compound	space group	case	theory	remark	result
W3MoO12	R-3	+1% biaxial strain in the (11-20) plane	DFT-PBE	-	lattice constant c 6.701 Å; density 6.124 g/cm³; mean distance to the nearest neighbour 1.920 Å; shortest distance from O to its first shell of neighbours 1.912 Å; longest distance from O to its first shell of neighbours 1.935 Å; strain normal to the (11-20) plane -0.732 %
HfTeF2	P4/mmm	+2% isotropic strain within the (001) plane	DFT-PBEsol	-	lattice constant c 5.463 Å; density 5.969 g/cm³; mean distance to the nearest neighbour 2.253 Å; strain normal to the (001) plane -0.176 %
TaWS4	P-6m2	+0.8% uniaxial strain parallel to [11-20]	PBE+D3(BJ)	-	lattice constant c 12.02 Å; density 7.507 g/cm³; mean distance to the nearest neighbour 2.434 Å; shortest distance from W to its first shell of neighbours 2.419 Å; longest distance from W to its first shell of neighbours 2.427 Å; mean transverse strain -0.149 %
CdPbSeTe	P3m1	-	DFT-PBEsol	doubtful	lattice constant c 7.825 Å
Co3Ni3Sb2	P4mm	-0.5% uniaxial strain parallel to [100]	DFT-PBEsol	-	lattice constant c 7.328 Å; density 10.11 g/cm³; mean distance to the nearest neighbour 2.571 Å; shortest distance from Co to its first shell of neighbours 2.560 Å; longest distance from Co to its first shell of neighbours 2.601 Å; mean transverse strain 0.165 %
CoCuAl2	P4/mmm	+0.75% uniaxial strain parallel to [100]	DFT-PBE	-	lattice constant c 5.946 Å; density 5.848 g/cm³; mean distance to the nearest neighbour 2.507 Å; shortest distance from Al to its first shell of neighbours 2.479 Å; longest distance from Al to its first shell of neighbours 3.165 Å; mean transverse strain -0.275 %
Fe3Co2Ni	P4/mmm	+0.5% biaxial strain in the (100) plane	DFT-PBE	-	lattice constant c 8.403 Å; density 8.204 g/cm³; mean distance to the nearest neighbour 2.466 Å; shortest distance from Ni to its first shell of neighbours 2.472 Å; longest distance from Ni to its first shell of neighbours 2.898 Å; strain normal to the (100) plane -0.805 %
CoNiSi4	P4/mmm	-0.8% uniaxial strain parallel to [100]	DFT-PBEsol	-	lattice constant c 5.365 Å; density 5.053 g/cm³; mean distance to the nearest neighbour 2.297 Å; shortest distance from Co to its first shell of neighbours 2.290 Å; longest distance from Co to its first shell of neighbours 2.297 Å; mean transverse strain 0.227 %